[transition-state theory on HSE06-D3(BJ)//r²SCAN+rVV10 with a CCSD(T) cluster correction] hydroxylated (101) face of α-cristobalite (SiO₂) bearing 4.9 Q³ silanols per nm², etch step (*CH2)2(*O)SiF + HF(g) → (*CH2)2SiF2 + *OH (HF breaking the Si-O back bond; CH2 in place of two of the site's O neighbours), 1.63 nm² slab model (remark: r2SCAN+rVV10 missed its lab check on barriers): log10 of the rate of crossing the barrier in s⁻¹ (from the gas at 1 Torr, per free site, 25 °C) = -20.9, log10 of the rate of crossing the barrier in s⁻¹ (from the gas at 1 Torr, per free site, 250 °C) = -10.9, log10 of the rate of crossing the barrier in s⁻¹ (from the gas at 1 Torr, per free site, 600 °C) = -5.6, log10 of the rate constant of crossing the barrier in s⁻¹ (from the adsorbed state, 25 °C) = -20.5, log10 of the rate constant of crossing the barrier in s⁻¹ (from the adsorbed state, 250 °C) = -6.5, log10 of the rate constant of crossing the barrier in s⁻¹ (from the adsorbed state, 600 °C) = 0.9